Calculated properties

Task: estimate the DFT-r2SCAN result for La₂Ni₃Pd₃Au (Cm).
Answer: volume per atom 17.4 Å3/atom

Task: estimate the DFT-r2SCAN result for Zr₈Sn₃SiGe₄ (Cm).
Answer: volume per atom 20.2 Å3/atom

Task: estimate the DFT-PBEsol result for Zr₂Pt₁₂CuAg (I4/mmm).
Answer: volume per atom 15.3 Å3/atom

Task: estimate the HISS result for TiV₃N (P4/mmm).
Answer: volume per atom 12.2 Å3/atom

Task: estimate the DFT-r2SCAN result for Rb₂Ag₂CdHgSe₄ (C222).
Answer: volume per atom 27.8 Å3/atom

Task: estimate the SevenNet-l3i5 (machine-learned potential) result for ScAu₂Zn₂Ga (P-3m1).
Answer: volume per atom 17.4 Å3/atom

Task: estimate the MACE-MPA-0+D3(BJ) (machine-learned potential) result for Sr₂Zr₃O₈ (C2/m).
Answer: volume per atom 15.6 Å3/atom

Q: What does MACE-MPA-0 (machine-learned potential) give for Ir8Si3Ge (Pm)?
A: The volume per atom is 13.8 Å3/atom.